Simulation summary

amorphous InGaZnO4, O atom (bonded to 1 In, 1 Ga and 2 Zn; 2.98 Å from the defect) at an O vacancy holding one H (charge -1; as H on metal; the missing O was bonded to 1 In, 2 Ga and 1 Zn; nearest metals Zn at 1.8 Å, Ga at 2.2 Å, Ga at 2.4 Å, In at 2.5 Å and Ga at 2.9 Å)
functional: HSE06 on r2SCAN geometries
remark: such values missed their lab check; a learned potential made the glass; it may ionize in a larger cell; metals trap two of the electrons, and in HSE06 such forms are almost never as stable as charge +1; includes a lasting rearrangement of the glass
C_Q(¹⁷O): 1.59 MHz